{"compound": "SrInAlTe2Se2", "space_group": "Pnc2", "method": "PBEsol", "cell volume per atom [Å³ per atom]": 30.8}
{"compound": "Pb2HfOS3", "space_group": "Immm", "system": "on the lattice of Ba2HfOS3", "method": "r²SCAN", "remark": "doubtful: two programs disagree under PBEsol; without LO-TO splitting", "highest Γ-point phonon frequency [cm⁻¹]": 356}